{"formula": "TaAl2C2", "sg": "Immm, No. 71", "case": "pressure: 3 GPa", "xc": "PBEsol", "electronic density of states near the Fermi level (within about 0.2 eV) [states/eV per atom]": 0.386}
{"formula": "CdAu4Hf", "sg": "C2/m, No. 12", "case": "constrained to the HfAu4Zn lattice", "xc": "HISS", "electronic density of states near the Fermi level (within about 0.2 eV) [states/eV per atom]": 0.236}
{"formula": "Al2In3N2As3", "sg": "R3m, No. 160", "case": "biaxially strained by -1.2% in the (0001) plane", "xc": "PBEsol", "electronic density of states near the Fermi level (within about 0.2 eV) [states/eV per atom]": 0.073, "strain energy [meV per atom]": 2.915, "mean in-plane stress (negative in compression) [GPa]": -1.915}
{"formula": "WSi", "sg": "P213", "case": "on the lattice of CrSi", "xc": "OFR2", "electronic density of states near the Fermi level (within about 0.2 eV) [states/eV per atom]": 0.469}
{"formula": "Al2Pd4Mg3", "sg": "P-3m1, No. 164", "case": "constrained to the Mg3Pd4Hg2 lattice", "xc": "optB86b-vdW", "remark": "doubtful", "electronic density of states near the Fermi level (within about 0.2 eV) [states/eV per atom]": 0.378}
{"formula": "Ir4Mn5", "sg": "I4/mmm, No. 139", "xc": "v2-sregTM", "remark": "not the ground state; doubtful", "electronic density of states near the Fermi level (within about 0.2 eV) [states/eV per atom]": 0.654, "spin polarization ratio near the Fermi energy [%]": 45.31, "highest spin moment of any atom [Bohr magnetons]": 2.724}
{"formula": "In2Mg", "sg": "I4/mmm, No. 139", "xc": "LDA (VWN)", "electronic density of states near the Fermi level (within about 0.2 eV) [states/eV per atom]": 0.436, "mean Fermi velocity ⟨v_F⟩ [10⁵ m/s]": 10.94}
{"formula": "Ni3Pd2Co2", "sg": "Imm2, No. 44", "xc": "PBEsol", "electronic density of states near the Fermi level (within about 0.2 eV) [states/eV per atom]": 1.104, "spin polarization ratio near the Fermi energy [%]": -73.74, "highest spin moment of any atom [Bohr magnetons]": 1.885}
{"formula": "Cr3MoNbC2", "sg": "Cm, No. 8", "case": "-1% uniaxial strain parallel to [001]", "xc": "HSEsol", "remark": "doubtful: the average over energy may be far from the value at the Fermi level itself, and can even change the other way", "electronic density of states near the Fermi level (within about 0.2 eV) [states/eV per atom]": 0.401}
{"formula": "CuSi2", "sg": "Fm-3m, No. 225", "xc": "AM05+SOC", "electronic density of states near the Fermi level (within about 0.2 eV) [states/eV per atom]": 0.370}
{"formula": "rocksalt CdTe", "sg": "Fm-3m, No. 225", "xc": "vdW-DF3-opt2", "electronic density of states near the Fermi level (within about 0.2 eV) [states/eV per atom]": 0.488, "mean Fermi velocity ⟨v_F⟩ [10⁵ m/s]": 5.593}
{"formula": "Ru7Ir", "sg": "P4/mmm", "xc": "PBEsol", "electronic density of states near the Fermi level (within about 0.2 eV) [states/eV per atom]": 1.490, "spin polarization ratio near the Fermi energy [%]": -1.50, "highest spin moment of any atom [Bohr magnetons]": 0.577}
{"formula": "Ni2VZrSi4", "sg": "P4mm, No. 99", "xc": "BLYP", "electronic density of states near the Fermi level (within about 0.2 eV) [states/eV per atom]": 0.704, "spin polarization ratio near the Fermi energy [%]": 0.60, "highest spin moment of any atom [Bohr magnetons]": 0.187}
{"formula": "TiAu4", "sg": "I4/m", "case": "+1.5% uniaxial strain along [100], other dimensions held", "xc": "HISS", "electronic density of states near the Fermi level (within about 0.2 eV) [states/eV per atom]": 0.297, "strain energy [meV per atom]": 2.254, "stress along the uniaxial loading direction (positive for tension) [GPa]": 2.881}
{"formula": "NiPt2PdGe2", "sg": "P3m1, No. 156", "case": "pressure: 4.5 GPa", "xc": "PBEsol", "electronic density of states near the Fermi level (within about 0.2 eV) [states/eV per atom]": 0.399}
{"formula": "A15 IrV3", "case": "biaxially strained by -2.4% in the (110) plane", "xc": "r2SCAN", "remark": "doubtful", "electronic density of states near the Fermi level (within about 0.2 eV) [states/eV per atom]": 0.620}
{"formula": "Co3Pt2", "sg": "P-3m1", "case": "+1.5% biaxial strain in the (0001) plane, other dimensions held", "xc": "WC", "electronic density of states near the Fermi level (within about 0.2 eV) [states/eV per atom]": 1.028, "spin polarization ratio near the Fermi energy [%]": -39.13, "highest spin moment of any atom [Bohr magnetons]": 1.890}
{"formula": "Ga2AuPt4La", "sg": "R-3m, No. 166", "xc": "PBEsol", "electronic density of states near the Fermi level (within about 0.2 eV) [states/eV per atom]": 0.447}
{"formula": "Pd3Si4", "sg": "C2/m, No. 12", "case": "biaxially strained by +3% in the (100) plane", "xc": "PBEsol", "remark": "doubtful: the average over energy may be far from the value at the Fermi level itself, and can even change the other way", "electronic density of states near the Fermi level (within about 0.2 eV) [states/eV per atom]": 0.372}
{"formula": "SnCdS", "sg": "Cmcm, No. 63", "case": "pressure: 1 GPa", "xc": "optB88-vdW", "electronic density of states near the Fermi level (within about 0.2 eV) [states/eV per atom]": 0.247}
{"formula": "VRu3", "sg": "Pm-3m", "xc": "HSE06", "electronic density of states near the Fermi level (within about 0.2 eV) [states/eV per atom]": 0.791, "mean Fermi velocity ⟨v_F⟩ [10⁵ m/s]": 6.507}
{"formula": "CoPt2Fe", "sg": "Pmmm, No. 47", "xc": "HISS", "remark": "doubtful: the cell isn't fully relaxed", "electronic density of states near the Fermi level (within about 0.2 eV) [states/eV per atom]": 0.220, "spin polarization ratio near the Fermi energy [%]": -23.52, "highest spin moment of any atom [Bohr magnetons]": 3.587}
{"formula": "Al4Ga3LiCa2", "sg": "P-4m2, No. 115", "xc": "HSE06", "electronic density of states near the Fermi level (within about 0.2 eV) [states/eV per atom]": 0.181}
{"formula": "Cu4Pd5", "sg": "I4/mmm, No. 139", "case": "biaxially strained by -1% in the (100) plane", "xc": "r2SCAN", "electronic density of states near the Fermi level (within about 0.2 eV) [states/eV per atom]": 0.691, "strain energy [meV per atom]": 2.111, "mean in-plane stress (negative in compression) [GPa]": -2.469}